{"formula": "HfS2 (P-3m1) with N on 1.04% of the S sites (3.1×10²⁰ cm⁻³)", "case": "bulk layered crystal, periodic array of neutral dopants, at the undoped r2SCAN+rVV10 lattice, no spin-orbit coupling", "xc": "r2SCAN on r2SCAN+rVV10 geometries", "remark": "the same calculation in HSE06 missed its lab check", "theoretical change in the band gap on doping (between the host-like band edges) [eV]": 0.016}
{"formula": "Ta_Ge-doped rutile-type GeO2 (P42/mnm) at 4.17% Ge-site occupancy (1.5×10^21 cm^-3)", "case": "periodic array of neutral dopants, at the undoped r2SCAN lattice, no spin-orbit coupling", "xc": "TASK on r2SCAN geometries", "remark": "the same calculation in HSE06 missed its lab check; other states lie between the host-like edges", "theoretical change in the band gap on doping (between the host-like band edges) [eV]": 0.216}
{"formula": "Si:N (Fd-3m, [N] = 2.3×10²⁰ cm⁻³, 0.463% of Si sites)", "case": "periodic array of neutral dopants, at the undoped r2SCAN lattice, site symmetry 3m, no spin-orbit coupling", "xc": "LAK on r2SCAN geometries", "remark": "not checked against measurements; another form is close in energy, and other methods may prefer it; other states lie between the host-like edges", "theoretical change in the band gap on doping (between the host-like band edges) [eV]": 0.001}
{"formula": "GaAlAs2:Cd (P-4m2, [Cd] = 6.8×10²⁰ cm⁻³, 6.25% of Ga sites)", "case": "ordered alloy, periodic array of neutral dopants, at the undoped r2SCAN lattice, no spin-orbit coupling", "xc": "DFT-r2SCAN", "remark": "the same calculation in HSE06 missed its lab check", "theoretical change in the band gap on doping (between the host-like band edges) [eV]": -0.035}
{"formula": "InP (F-43m) with Al on 1.56% of the In sites (3.1×10²⁰ cm⁻³)", "case": "periodic array of neutral dopants, at the undoped r2SCAN+rVV10 lattice, no spin-orbit coupling", "xc": "TASK on r2SCAN geometries", "remark": "the same calculation in HSE06 missed its lab check", "theoretical change in the band gap on doping (between the host-like band edges) [eV]": 0.018}
{"formula": "rutile GeO2 (P42/mnm) with a 2.08% Ce fraction on the Ge sublattice (7.5×10²⁰ cm⁻³)", "case": "periodic array of neutral dopants, at the undoped r2SCAN lattice, site symmetry mmm, no spin-orbit coupling", "xc": "DFT-r2SCAN", "remark": "the same calculation in HSE06 missed its lab check; another form is close in energy, and other methods may prefer it", "theoretical change in the band gap on doping (between the host-like band edges) [eV]": 0.128}
{"formula": "Zn2SnO4 (P4122) doped to 3.1×10²¹ cm⁻³ with Cl on the O sublattice (6.25% of sites)", "case": "periodic array of neutral dopants, site beside 3 Zn and 1 Sn, at the undoped r2SCAN lattice, no spin-orbit coupling", "xc": "HSE06 on r2SCAN geometries", "remark": "this method missed its lab check", "theoretical change in the band gap on doping (between the host-like band edges) [eV]": -0.215}
{"formula": "BAs:Si (F-43m, N_Si = 5.7×10²⁰ cm⁻³, 1.56% of B sites)", "case": "periodic array of neutral dopants, at the undoped r2SCAN lattice, no spin-orbit coupling", "xc": "LAK on r2SCAN geometries", "remark": "the same calculation in HSE06 missed its lab check", "theoretical change in the band gap on doping (between the host-like band edges) [eV]": -0.047}
{"formula": "CdS:I (wurtzite, P6₃mc) with I replacing 1.39% of the S atoms (2.8×10²⁰ cm⁻³)", "case": "periodic array of neutral dopants, at the undoped r2SCAN+rVV10 lattice, no spin-orbit coupling", "xc": "TASK on r2SCAN geometries", "remark": "the same calculation in HSE06 missed its lab check", "theoretical change in the band gap on doping (between the host-like band edges) [eV]": -0.024}
{"formula": "InP (F-43m) with Al on 3.12% of the In sites (6.1×10²⁰ cm⁻³)", "case": "periodic array of neutral dopants, at the undoped r2SCAN+rVV10 lattice, no spin-orbit coupling", "xc": "TASK on r2SCAN geometries", "remark": "the same calculation in HSE06 missed its lab check", "theoretical change in the band gap on doping (between the host-like band edges) [eV]": 0.039}
{"formula": "anatase TiO2 (I41/amd) with Ce on 6.25% of the Ti sites (1.8×10²¹ cm⁻³)", "case": "periodic array of neutral dopants, at the undoped r2SCAN lattice, no spin-orbit coupling", "xc": "HSE06 on r2SCAN geometries", "remark": "this method missed its lab check; other states lie between the host-like edges", "theoretical change in the band gap on doping (between the host-like band edges) [eV]": 0.064}
{"formula": "arsenic-doped diamond (Fd-3m, 0.781% of C sites substituted, 1.4×10²¹ cm⁻³)", "case": "periodic array of neutral dopants, at the undoped r2SCAN lattice, no spin-orbit coupling", "xc": "TASK on r2SCAN geometries", "remark": "the same calculation in HSE06 missed its lab check", "theoretical change in the band gap on doping (between the host-like band edges) [eV]": -0.125}
{"formula": "Zr_Ge-doped rutile-type GeO2 (P42/mnm) at 6.25% Ge-site occupancy (2.2×10^21 cm^-3)", "case": "periodic array of neutral dopants, at the undoped r2SCAN lattice, no spin-orbit coupling", "xc": "LAK on r2SCAN geometries", "remark": "the same calculation in HSE06 missed its lab check", "theoretical change in the band gap on doping (between the host-like band edges) [eV]": 0.343}
{"formula": "GaP:Mg (F-43m, N_Mg = 3.9×10²⁰ cm⁻³, 1.56% of Ga sites)", "case": "periodic array of neutral dopants, at the undoped r2SCAN lattice, no spin-orbit coupling", "xc": "TASK on r2SCAN geometries", "remark": "the same calculation in HSE06 missed its lab check", "theoretical change in the band gap on doping (between the host-like band edges) [eV]": -0.018}
{"formula": "InAlP2 (P-4m2) with Mg on 3.12% of the In sites (3.4×10²⁰ cm⁻³)", "case": "ordered alloy, periodic array of neutral dopants, at the undoped r2SCAN lattice, no spin-orbit coupling", "xc": "LAK on r2SCAN geometries", "remark": "the same calculation in HSE06 missed its lab check", "theoretical change in the band gap on doping (between the host-like band edges) [eV]": 0.000}
{"formula": "GaAs:B (F-43m, N_B = 3.4×10²⁰ cm⁻³, 1.56% of Ga sites)", "case": "periodic array of neutral dopants, at the undoped r2SCAN lattice, no spin-orbit coupling", "xc": "TASK on r2SCAN geometries", "remark": "the same calculation in HSE06 missed its lab check", "theoretical change in the band gap on doping (between the host-like band edges) [eV]": -0.082}
{"formula": "crystalline SiGe (F-43m) containing 6.25 Zn_Si impurities per hundred Si sites (1.5×10²¹ cm⁻³)", "case": "ordered alloy, periodic array of neutral dopants, at the undoped r2SCAN lattice, no spin-orbit coupling", "xc": "TASK on r2SCAN geometries", "remark": "the same calculation in HSE06 missed its lab check", "theoretical change in the band gap on doping (between the host-like band edges) [eV]": -0.249}
{"formula": "InGaZnO4 (space group R3m) with 6.25% Lu substitution on the Ga sublattice (7.7×10²⁰ cm⁻³)", "case": "crystal with Ga and Zn in separate layers, periodic array of neutral dopants, at the undoped r2SCAN lattice, no spin-orbit coupling", "xc": "LAK on r2SCAN geometries", "remark": "the same calculation in HSE06 missed its lab check", "theoretical change in the band gap on doping (between the host-like band edges) [eV]": 0.060}
{"formula": "3C-SiC:Pb (F-43m, 1.56% of C sites, [Pb] = 7.6×10²⁰ cm⁻³)", "case": "periodic array of neutral dopants, at the undoped r2SCAN lattice, no spin-orbit coupling", "xc": "HSE06 on r2SCAN geometries", "remark": "this method missed its lab check; other states lie between the host-like edges", "theoretical change in the band gap on doping (between the host-like band edges) [eV]": 0.102}
{"formula": "Si3Ge:N (P-4m2, [N] = 2.5×10²⁰ cm⁻³, 2.08% of Ge sites)", "case": "ordered alloy, periodic array of neutral dopants, at the undoped r2SCAN lattice, site symmetry m, no spin-orbit coupling", "xc": "DFT-r2SCAN", "remark": "not checked against measurements; another form is close in energy, and other methods may prefer it; other states lie between the host-like edges", "theoretical change in the band gap on doping (between the host-like band edges) [eV]": -0.010}
{"formula": "crystalline BP (F-43m) containing 6.25 Te_P impurities per hundred P sites (2.7×10²¹ cm⁻³)", "case": "periodic array of neutral dopants, at the undoped r2SCAN lattice, no spin-orbit coupling", "xc": "TASK on r2SCAN geometries", "remark": "the same calculation in HSE06 missed its lab check", "theoretical change in the band gap on doping (between the host-like band edges) [eV]": -0.098}
{"formula": "InAs:Hg (F-43m, N_Hg = 2.8×10²⁰ cm⁻³, 1.56% of In sites)", "case": "periodic array of neutral dopants, at the undoped r2SCAN+rVV10 lattice, no spin-orbit coupling", "xc": "LAK on r2SCAN geometries", "remark": "the same calculation in HSE06 missed its lab check", "theoretical change in the band gap on doping (between the host-like band edges) [eV]": -0.062}
{"formula": "α-Ga2O3 (R-3c) doped with Cl on 1.04% of the O sites (6.5×10²⁰ cm⁻³)", "case": "periodic array of neutral dopants, at the undoped r2SCAN lattice, no spin-orbit coupling", "xc": "LAK on r2SCAN geometries", "remark": "the same calculation in HSE06 missed its lab check", "theoretical change in the band gap on doping (between the host-like band edges) [eV]": 0.019}
{"formula": "InGaZnO4 (space group R3m) with 4% Ge substitution on the In sublattice (4.9×10²⁰ cm⁻³)", "case": "crystal with Ga and Zn in separate layers, periodic array of neutral dopants, at the undoped r2SCAN lattice, no spin-orbit coupling", "xc": "LAK on r2SCAN geometries", "remark": "the same calculation in HSE06 missed its lab check", "theoretical change in the band gap on doping (between the host-like band edges) [eV]": -0.065}